First-principles data

* clean (111) surface of copper, surface Cu atom (bonded to H and 9 Cu; level with the adsorbate-free surface's top heavy atom; one of 3 alike) beside reacted SbH3 (split into H2Sb (on Cu) and H (on Cu)), adsorbate coverage of 1.14 per nm²: r²SCAN+rVV10 (remark: other products may be lower) bond length Cu-H 1.73 Å, shortest bond length Cu-Cu 2.50 Å, longest bond length Cu-Cu 2.54 Å